DFT results

Formula	Functional	Remark	H(TS) − H(separated reactants) at 298 K on the singlet (S = 0) surface [kJ/mol]
gas-phase protolysis Al(CH3CH(CH3)O)(CH3)Cl + HCl → Al(CH3CH(CH3)O)Cl2 + CH4	r2SCAN-D4//ωB97X-D3(BJ)	the same calculation in ωB97M-V missed its lab check on activation energies	-4.0